DFT results

Task: estimate the r2SCAN+rVV10 result for ordered Cs0.5K1.5AgP [Pm].
Answer: ΔHf -0.42 eV/atom

Task: estimate the r2SCAN meta-GGA result for SnAuAg4 [Amm2].
Answer: ΔHf 0.02 eV/atom

Task: estimate the r2SCAN+rVV10 result for Np2PaRb2S6 [C2/m].
Answer: ΔHf -1.92 eV/atom

Q: What does r2SCAN+rVV10 give for C9H5Cl2NO [P2/c]?
A: The ΔHf is -0.14 eV/atom.

Q: What does r2SCAN meta-GGA give for CoSbS [Pca2_1]?
A: The ΔHf is -0.34 eV/atom.

Q: What does r2SCAN+U+rVV10 give for Mn2NaFr3Cl8 [P-3m1]?
A: The ΔHf is -1.97 eV/atom.

Task: estimate the r2SCAN meta-GGA result for Ag2CuBa8 [C2/m].
Answer: ΔHf -0.03 eV/atom

Q: What does r2SCAN meta-GGA give for ReCuBa2O6 [R-3m]?
A: The ΔHf is -2.25 eV/atom.